Calculations on the reaction RuCp2 → C10H9Ru* + H* (by C-H scission; RuCp2 = bis(cyclopentadienyl)ruthenium) at a full inhibitor layer of (dimethylamino)trimethylsilane (bound by SiMe3(NMe2) → SiC5H14N* + ½ H2; 1.9 per nm²), less one molecule per cell, on bare Ru(0001) (1.57 nm² cell) with r2SCAN+rVV10 (remark: other bonds change too; the inhibitors move aside, over an unknown barrier) yield a length of the reacting C–H bond in the transition-state structure of 1.53 Å, a length of the reacting H–Ru bond in the transition-state structure of 1.66 Å and a length of the reacting C–Ru bond in the transition-state structure of 2.02 Å.